According to r2SCAN-D4//ωB97X-D3(BJ), the gas-phase dissociative electron attachment e⁻ + Ir(Me-amd)(cod) → Ir(cod) + Me-amd⁻ (Me-amd: N,N'-dimethylacetamidinato, cod: 1,5-cyclooctadiene) (remark: not checked against measurements) has a thermodynamic threshold energy at 0 K of 3.11 eV.
According to r2SCAN-D4//ωB97X-D3(BJ), the gas-phase ion-pair formation e⁻ + SeMe(vinyl) → Se(vinyl)⁻ + CH3⁺ + e⁻ (remark: not checked against measurements) has a thermodynamic threshold energy at 0 K of 10.53 eV.
According to ωB97M-V//ωB97X-D3(BJ), dissociative electron capture by gaseous GeCl(OH)<sub>2</sub> to give Ge(OH)<sub>2</sub> + Cl⁻ (remark: not checked against measurements) has a thermodynamic threshold energy at 0 K of -1.80 eV.
At the B2GP-PLYP-D3(BJ)//ωB97X-D3(BJ) level, the CF<sub>2</sub>CN⁻ + CF<sub>3</sub>⁺ ion-pair channel of gas-phase C<sub>2</sub>F<sub>5</sub>CN under electron impact (parent molecule: pentafluoropropionitrile) (remark: not checked against measurements) shows a thermodynamic threshold energy at 0 K of 10.77 eV.
According to B2GP-PLYP-D3(BJ)//ωB97X-D3(BJ), the gas-phase dissociative ionization e⁻ + YOBr → YBr⁺ + O + 2 e⁻ (remark: not checked against measurements) has a thermodynamic threshold energy at 0 K of 13.15 eV.
According to B2GP-PLYP-D3(BJ)//ωB97X-D3(BJ), the gas-phase dissociative electron attachment e⁻ + CF3CF=CH2 → CF3 + CH2=CF⁻ (parent molecule: 2,3,3,3-tetrafluoropropene) (remark: not checked against measurements) has a thermodynamic threshold energy at 0 K of 3.04 eV.
At the r2SCAN-D4//ωB97X-D3(BJ) level, the gas-phase dissociative electron attachment e⁻ + CuF(dmap) → CuF⁻ + dmap (dmap: 1-dimethylamino-2-propoxo) (remark: not checked against measurements) shows a thermodynamic threshold energy at 0 K of 2.07 eV.
According to ωB97M-V//ωB97X-D3(BJ), the gas-phase dissociative ionization e⁻ + HfEt(NMe2) → Hf(NMe2)⁺ + C2H5 + 2 e⁻ (remark: not checked against measurements; the spin-orbit correction may lower a closed shell slightly too much) has a thermodynamic threshold energy at 0 K of 8.67 eV.
According to PBE0-D3(BJ)//ωB97X-D3(BJ), the gas-phase ion-pair formation e⁻ + SiMe3(nPr) → SiMe2(nPr)⁺ + CH3⁻ + e⁻ (remark: not checked against measurements) has a thermodynamic threshold energy at 0 K of 9.90 eV.
According to CCSD(T)//ωB97X-D3(BJ), the gas-phase DI process e⁻ + Se(NH<sub>2</sub>)<sub>2</sub> → 2e⁻ + Se(NH<sub>2</sub>)⁺ + NH<sub>2</sub> (remark: not checked against measurements) has a thermodynamic threshold energy at 0 K of 10.80 eV.
At the r2SCAN-D4//ωB97X-D3(BJ) level, the dissociative (e,2e) reaction of gas-phase LaCl<sub>3</sub>(AsH<sub>3</sub>) leading to neutral LaCl<sub>2</sub>(AsH<sub>3</sub>) and the Cl⁺ ion (remark: not checked against measurements) shows a thermodynamic threshold energy at 0 K of 18.44 eV.
According to CCSD(T)//ωB97X-D3(BJ), the gas-phase dissociative ionization e⁻ + ReO(OMe) → Re(OMe) + O⁺ + 2 e⁻ (remark: not checked against measurements; some of this molecule's thresholds have a large triples correction) has a thermodynamic threshold energy at 0 K of 20.54 eV.
At the ωB97M-V//ωB97X-D3(BJ) level, the gas-phase dissociative electron attachment e⁻ + SiMe3(NHMe) → SiMe2(NHMe)⁻ + CH3 (remark: not checked against measurements) shows a thermodynamic threshold energy at 0 K of 3.13 eV.
According to ωB97M-V//ωB97X-D3(BJ), the gas-phase dissociative ionization e⁻ + TiCp(NMe2)3 → TiCp(NMe2)2 + NMe2⁺ + 2 e⁻ (remark: not checked against measurements; a ground state's spin is unsure; the ion is taken intact, though it has a lower isomer) has a thermodynamic threshold energy at 0 K of 11.42 eV.
At the PBE0-D3(BJ)//ωB97X-D3(BJ) level, the gas-phase dissociative ionization e⁻ + SnMe3(Me-amd) → SnMe3⁺ + Me-amd + 2 e⁻ (Me-amd: N,N'-dimethylacetamidinato) (remark: not checked against measurements) shows a thermodynamic threshold energy at 0 K of 9.29 eV.
At the ωB97M-V//ωB97X-D3(BJ) level, the gas-phase dissociative electron attachment e⁻ + MoO2Cl(NEt2) → MoO2(NEt2) + Cl⁻ (remark: not checked against measurements) shows a thermodynamic threshold energy at 0 K of 0.68 eV.
According to r2SCAN-D4//ωB97X-D3(BJ), the gas-phase dissociative electron attachment e⁻ + SiMe3(acac) → SiMe2(acac) + CH3⁻ (acac: acetylacetonato) (remark: not checked against measurements) has a thermodynamic threshold energy at 0 K of 1.65 eV.
According to PBE0-D3(BJ)//ωB97X-D3(BJ), the gas-phase dissociative ionization e⁻ + (SiMe2O)3 → C6H17O3Si3 (SMILES [CH2][Si]1(C)O[Si](C)(C)O[Si](C)(C)O1) + H⁺ + 2 e⁻ (parent molecule: hexamethylcyclotrisiloxane) (remark: not checked against measurements) has a thermodynamic threshold energy at 0 K of 17.85 eV.
According to r2SCAN-D4//ωB97X-D3(BJ), the gas-phase ion-pair formation e⁻ + TaCl4(StBu) → TaCl3(StBu)⁺ + Cl⁻ + e⁻ (remark: not checked against measurements) has a thermodynamic threshold energy at 0 K of 6.56 eV.
According to ωB97M-V//ωB97X-D3(BJ), the electron-impact fragmentation of AlBr<sub>2</sub>I gas into the cation AlBrI⁺ and the atomic anion Br⁻ (remark: not checked against measurements) has a thermodynamic threshold energy at 0 K of 8.20 eV.
At the CCSD(T)//ωB97X-D3(BJ) level, the gas-phase ion-pair formation e⁻ + Sn(NMe2) → Sn⁺ + NMe2⁻ + e⁻ (remark: not checked against measurements) shows a thermodynamic threshold energy at 0 K of 9.20 eV.
At the ωB97M-V//ωB97X-D3(BJ) level, the gas-phase dissociative ionization e⁻ + SnCl2(NH3) → SnCl2⁺ + NH3 + 2 e⁻ (remark: not checked against measurements) shows a thermodynamic threshold energy at 0 K of 10.85 eV.
At the B2GP-PLYP-D3(BJ)//ωB97X-D3(BJ) level, the gas-phase dissociative electron attachment e⁻ + HfCpBr → HfBr⁻ + Cp (remark: not checked against measurements; a ground state's spin is unsure) shows a thermodynamic threshold energy at 0 K of 4.22 eV.
At the PBE0-D3(BJ)//ωB97X-D3(BJ) level, the gas-phase DI channel e⁻ + RhF<sub>6</sub> → 2e⁻ + RhF<sub>5</sub>⁺ + F (remark: not checked against measurements) shows a thermodynamic threshold energy at 0 K of 14.52 eV.
According to PBE0-D3(BJ)//ωB97X-D3(BJ), the gas-phase dissociative electron attachment e⁻ + SnF3(NH2) → SnF3 + NH2⁻ (remark: not checked against measurements) has a thermodynamic threshold energy at 0 K of 2.45 eV.
At the r2SCAN-D4//ωB97X-D3(BJ) level, the electron-impact fragmentation of ZnHCl gas into the cation ZnCl⁺ and the atomic anion H⁻ (remark: not checked against measurements) shows a thermodynamic threshold energy at 0 K of 11.79 eV.
According to PBE0-D3(BJ)//ωB97X-D3(BJ), the Te(SiH<sub>3</sub>)⁻ + SiH<sub>3</sub> channel of dissociative attachment to Te(SiH<sub>3</sub>)<sub>2</sub> in the gas phase (remark: not checked against measurements) has a thermodynamic threshold energy at 0 K of 0.33 eV.
At the PBE0-D3(BJ)//ωB97X-D3(BJ) level, the gas-phase ion-pair formation e⁻ + Hdmae → NMe2⁻ + CH2CH2OH⁺ (rearranged) + e⁻ (parent molecule: 2-dimethylaminoethanol) (remark: not checked against measurements) shows a thermodynamic threshold energy at 0 K of 9.25 eV.
At the ωB97M-V//ωB97X-D3(BJ) level, electron-impact polar dissociation of Ir(PH<sub>3</sub>) gas to Ir⁻ + PH<sub>3</sub>⁺ (remark: not checked against measurements) shows a thermodynamic threshold energy at 0 K of 10.40 eV.
According to CCSD(T)//ωB97X-D3(BJ), the RhCl⁻ + CO⁺ ion-pair channel of gas-phase RhCl(CO) under electron impact (remark: not checked against measurements; a ground state's spin is unsure) has a thermodynamic threshold energy at 0 K of 14.36 eV.
At the ωB97M-V//ωB97X-D3(BJ) level, the dissociative (e,2e) reaction of gas-phase PbCl<sub>4</sub> leading to neutral PbCl<sub>3</sub> and the Cl⁺ ion (remark: not checked against measurements) shows a thermodynamic threshold energy at 0 K of 15.57 eV.
According to r2SCAN-D4//ωB97X-D3(BJ), the electron-impact fragmentation of ZrOF gas into the cation ZrF⁺ and the atomic anion O⁻ (remark: not checked against measurements) has a thermodynamic threshold energy at 0 K of 13.03 eV.